Computed values

* bare Mo(110), surface Mo atom (bonded to 10 Mo, and to N of the adsorbate; 0.1 Å above the adsorbate-free surface's top heavy atom; one of 2 alike) beside the adsorbed product of the step SiH3(NiPr2) → SiH3* + NiPr2*, coverage 0.89 per nm²: RPBE ΔSCF on r2SCAN+rVV10 geometries (remark: its lab check passed, but had no case like this; the product may have lower forms) Fermi-referenced Mo 3d5/2 XPS binding energy calibrated to a single measured peak 227.79 eV, Mo 3d5/2 binding energy shift relative to the substrate peak -0.11 eV